Calculated properties

Formula & System & Functional & Remark & Longest intra-adsorbate Cl-Si bond length [Å] & d(Si–Si) in the adsorbate [Å] \\
\hline
Si$_{2}$Cl$_{6}$ on Ni/Si-terminated NiSi(111) + 1.9 dmap/nm² precoverage & 1.54 nm² cell, dmap: 1-dimethylamino-2-propoxide & rev-vdW-DF2 & the layer has a lower arrangement that the search missed & 2.06 & 2.35 \\